La₂AgF₈ (C2/m, #12) | DFT-HSE06 | density of states N(E) averaged over approximately E_F ± 0.4 eV 0.242 states/eV per atom
Ti₉FeAu₁₇ (I4mm, #107) | optB88-vdW | density of states N(E) averaged over approximately E_F ± 0.4 eV 0.615 states/eV per atom
Sr₂Pd₅P₂ (P4/mmm, #123), Ba_Sr center (16-fold site), 1 in 8 | DFT-r2SCAN | density of states N(E) averaged over approximately E_F ± 0.4 eV 0.394 states/eV per atom
PuOsB₄ (Cmmm, #65), Ru_Os center, 1 in 4 | DFT-HSE06 (remark: not the ground state) | density of states N(E) averaged over approximately E_F ± 0.4 eV 0.115 states/eV per atom | spin polarization around the Fermi energy 17.64 % | total spin magnetic moment of the cell 20.05 Bohr magnetons | maximum spin magnetic moment on a single atom 4.419 Bohr magnetons
Pt2Se3Te (Pm), Sb substituting for Te, 1 in 4 | r2SCAN+D3(BJ) | density of states N(E) averaged over approximately E_F ± 0.4 eV 0.233 states/eV per atom
NiAs-type TiSe (P6₃/mmc, #194), Re_Ti center, 1 in 18 | DFT-PBEsol | density of states N(E) averaged over approximately E_F ± 0.4 eV 0.651 states/eV per atom
ZrAuCu₄ (F4̄3m, #216) | r2SCAN+SOC | density of states N(E) averaged over approximately E_F ± 0.4 eV 0.429 states/eV per atom
Al₃BN₂P₂ (P3m1, #156), Vac_N⁰ center (next to 1 B), 32-atom cell | DFT-HSE06 | density of states N(E) averaged over approximately E_F ± 0.4 eV 0.112 states/eV per atom
D022 NbAl₃, As_Nb center, 1 in 9 | DFT-r2SCAN | density of states N(E) averaged over approximately E_F ± 0.4 eV 0.203 states/eV per atom
Ir, Mo_Ir center, 1 in 27 | HSEsol | density of states N(E) averaged over approximately E_F ± 0.4 eV 0.573 states/eV per atom
MgAu₈Al₂ (P1̄, #2), Ga_Al center, 1 in 6 | DFT-r2SCAN | density of states N(E) averaged over approximately E_F ± 0.4 eV 0.237 states/eV per atom
TiMnGa₄ (P4/mmm, #123), Hf_Ti center, 1 in 4 | HISS | density of states N(E) averaged over approximately E_F ± 0.4 eV 0.200 states/eV per atom